Simulation summary

crystal & symmetry & functional & remark & result \\
\hline
gamma-GeSe & P63mc & HSE06 with spin–orbit coupling & - & n_i at 300 K 4.7e+17 cm^-3; n_i at 600 K 8.3e+18 cm^-3; n_i at 900 K 2.7e+19 cm^-3 \\
HfIr3B4 & P63/m & r2SCAN with spin–orbit coupling & The undoped crystal's own electrons and holes change the coefficient by 10 μV/K or more up to 10²¹ per cm³ at 300 K, up to 10²¹ at 600 K and up to 10²¹ at 900 K, and the second set's often at heavier doping and lower temperature too. Those values, of which some even have their sign reversed, hang on the overlap, and on giving electrons and holes the same relaxation time. r2SCAN can close a real gap. HSE06 gives these bands no gap & n_i at 300 K 2.3e+21 cm^-3; n_i at 600 K 2.4e+21 cm^-3; n_i at 900 K 2.5e+21 cm^-3 \\
ThGeS & I4/mmm & HSE06 with spin–orbit coupling & - & n_i at 300 K 8.2e+20 cm^-3; n_i at 600 K 8.3e+20 cm^-3; n_i at 900 K 8.7e+20 cm^-3 \\
AgP15 & P-1 & HSE06 with spin–orbit coupling & - & n_i at 900 K 8.4e+15 cm^-3 \\
TbAuGe & P63mc & r2SCAN with spin–orbit coupling & The undoped crystal's own electrons and holes change the coefficient by 10 μV/K or more up to 10²⁰ per cm³ at 300 K, up to 10²⁰ at 600 K and up to 10²⁰ at 900 K, and the second set's often at heavier doping and lower temperature too. Those values, of which some even have their sign reversed, hang on the overlap, and on giving electrons and holes the same relaxation time. r2SCAN can close a real gap. In the DFT code and without spin-orbit coupling, HSE06 gives these bands no gap & n_i at 300 K 1.8e+20 cm^-3; n_i at 600 K 2.4e+20 cm^-3; n_i at 900 K 3.3e+20 cm^-3 \\
Hg2ZnS3 & P3m1 & HSE06 with spin–orbit coupling & - & n_i at 600 K 1.9e+15 cm^-3; n_i at 900 K 8.1e+16 cm^-3 \\
rocksalt YP & Fm-3m & HSE06 with spin–orbit coupling & - & n_i at 300 K 1.4e+20 cm^-3; n_i at 600 K 1.6e+20 cm^-3; n_i at 900 K 1.8e+20 cm^-3 \\
defect chalcopyrite ZnIn2Se4 & - & r2SCAN with spin–orbit coupling & - & n_i at 900 K 5e+15 cm^-3 \\
Bi4GeS7 & Cm & HSE06 with spin–orbit coupling & - & n_i at 300 K 3.2e+14 cm^-3; n_i at 600 K 2.4e+17 cm^-3; n_i at 900 K 3e+18 cm^-3 \\
CaBi2Te4 & R-3m & r2SCAN with spin–orbit coupling & The undoped crystal's own electrons and holes change the coefficient by 10 μV/K or more up to 10¹⁸ per cm³ at 300 K, up to 10¹⁹ at 600 K and up to 10²⁰ at 900 K, and the second set's often at heavier doping and lower temperature too. Those values, of which some even have their sign reversed, hang on the gap, and on giving electrons and holes the same relaxation time. r2SCAN usually makes a gap too narrow. HSE06 gives these bands a gap of 0.16 eV & n_i at 300 K 5.1e+17 cm^-3; n_i at 600 K 4.8e+18 cm^-3; n_i at 900 K 1.6e+19 cm^-3 \\
Pb2O3 & Cmcm & r2SCAN with spin–orbit coupling & The undoped crystal's own electrons and holes change the coefficient by 10 μV/K or more up to 10¹⁸ per cm³ at 900 K, and the second set's often at heavier doping and lower temperature too. Those values hang on the gap, and on giving electrons and holes the same relaxation time. r2SCAN usually makes a gap too narrow. HSE06 gives these bands a gap of 1.86 eV & n_i at 900 K 7.9e+16 cm^-3 \\
PdSeO3 & P21/m & r2SCAN with spin–orbit coupling & The undoped crystal's own electrons and holes change the coefficient by 10 μV/K or more up to 10¹⁸ per cm³ at 900 K, and the second set's often at heavier doping and lower temperature too. Those values hang on the gap, and on giving electrons and holes the same relaxation time. r2SCAN usually makes a gap too narrow. HSE06 gives these bands a gap of 2.80 eV & n_i at 900 K 1.6e+17 cm^-3 \\
rock-salt PbSe & Fm-3m & r2SCAN with spin–orbit coupling & The undoped crystal's own electrons and holes change the coefficient by 10 μV/K or more up to 10¹⁸ per cm³ at 300 K, up to 10¹⁹ at 600 K and up to 10²⁰ at 900 K, and the second set's often at heavier doping and lower temperature too. Those values hang on the gap, and on giving electrons and holes the same relaxation time. r2SCAN usually makes a gap too narrow. HSE06 gives these bands a gap of 0.14 eV & n_i at 300 K 3.4e+17 cm^-3; n_i at 600 K 2.9e+18 cm^-3; n_i at 900 K 1.1e+19 cm^-3 \\
Sc2OSe2 & C2/m & r2SCAN with spin–orbit coupling & - & n_i at 900 K 3.4e+16 cm^-3 \\
ThOS & P4/nmm & r2SCAN with spin–orbit coupling & - & n_i at 900 K 1e+16 cm^-3 \\
SnS & P-1 & r2SCAN with spin–orbit coupling & The undoped crystal's own electrons and holes change the coefficient by 10 μV/K or more up to 10¹⁸ per cm³ at 900 K, and the second set's often at heavier doping and lower temperature too. Those values hang on the gap, and on giving electrons and holes the same relaxation time. r2SCAN usually makes a gap too narrow. HSE06 gives these bands a gap of 0.99 eV & n_i at 600 K 1.8e+16 cm^-3; n_i at 900 K 4.3e+17 cm^-3 \\
Sb2Se3 & P21/m & HSE06 with spin–orbit coupling & - & n_i at 300 K 1.2e+15 cm^-3; n_i at 600 K 2.1e+17 cm^-3; n_i at 900 K 1.8e+18 cm^-3 \\
marcasite-type FeP2 & Pnnm & HSE06 with spin–orbit coupling & - & n_i at 900 K 1.9e+16 cm^-3 \\
ZnAl2B28 & P1 & r2SCAN with spin–orbit coupling & The undoped crystal's own electrons and holes change the coefficient by 10 μV/K or more up to 10¹⁹ per cm³ at 900 K, and the second set's often at heavier doping and lower temperature too. Those values hang on the gap, and on giving electrons and holes the same relaxation time. r2SCAN usually makes a gap too narrow. HSE06 gives these bands a gap of 1.27 eV & n_i at 600 K 6.6e+16 cm^-3; n_i at 900 K 1.9e+18 cm^-3 \\
Cd2Sn2SbAs3 & C2 & HSE06 with spin–orbit coupling & - & n_i at 300 K 6.5e+16 cm^-3; n_i at 600 K 6.7e+17 cm^-3; n_i at 900 K 2.3e+18 cm^-3 \\
Ba3SrBi2O9 & P-3m1 & r2SCAN with spin–orbit coupling & The undoped crystal's own electrons and holes change the coefficient by 10 μV/K or more up to 10¹⁸ per cm³ at 600 K and up to 10²⁰ at 900 K, and the second set's often at heavier doping and lower temperature too. Those values, of which some even have their sign reversed, hang on the gap, and on giving electrons and holes the same relaxation time. r2SCAN usually makes a gap too narrow & n_i at 600 K 1.9e+17 cm^-3; n_i at 900 K 3e+18 cm^-3 \\
La3WN5 & I4/mcm & r2SCAN with spin–orbit coupling & The undoped crystal's own electrons and holes change the coefficient by 10 μV/K or more up to 10¹⁸ per cm³ at 900 K, and the second set's often at heavier doping and lower temperature too. Those values hang on the gap, and on giving electrons and holes the same relaxation time. r2SCAN usually makes a gap too narrow. HSE06 gives these bands a gap of 1.57 eV & n_i at 600 K 1.6e+16 cm^-3; n_i at 900 K 8.7e+17 cm^-3 \\
BaAl2Te4 & P4/nbm & r2SCAN with spin–orbit coupling & - & n_i at 900 K 1.1e+15 cm^-3 \\
TlDySe2 & R-3m & r2SCAN with spin–orbit coupling & - & n_i at 900 K 1.8e+16 cm^-3 \\